First-principles data

1. Zr2N2Se [P63/mmc]: r2SCAN meta-GGA computed band gap 0.67 eV
2. Si0.373Ge0.627 [Fd-3m], random alloy: HSE06 hybrid DFT computed band gap 1.06 eV; vs measured: Si0.373Ge0.627 (alloy, amorphous): optical gap 1.51 eV (film, hydrogenated (a-SiGe:H), Tauc gap, Ge fraction from XPS, Tauc plot)
3. monoclinic In$_2$MoO$_{10}$Te$_2$ [P2$_1$/c, #14]: r2SCAN+rVV10 computed band gap 3.07 eV
4. Sr$_2$Mg$_{0.25}$Ca$_{0.75}$WO$_6$ [I4/m, #87], configurationally random alloy: HSE06 hybrid DFT (remark: The cell didn't keep the structure that is given, since the atoms of one kind of site moved 0.35 Å together, so its values are those of a distorted form) computed band gap 4.61 eV
5. In0.108Al0.892P [F-43m], random alloy: HSE06 hybrid DFT computed band gap 2.28 eV
6. α-AlF$_3$: r2SCAN meta-GGA computed band gap 9.08 eV; vs measured: band gap 11.0 eV (approximate value)
7. hexagonal NiO$_3$Sr [P6$_3$/mmc, #194]: r2SCAN meta-GGA computed band gap 1.67 eV
8. YTi$_{0.125}$Al$_{0.875}$O$_3$ [Pnma, #62], configurationally random alloy: HSE06 hybrid DFT computed band gap 2.64 eV